Simulation summary

compound  symmetry  theory  calculated band gap [eV]
Zn2HgSe2Te  Cm  DFT-PBEsol  0.00
Au4Li  I4/mmm, #139  hybrid DFT (HSE06)  0.00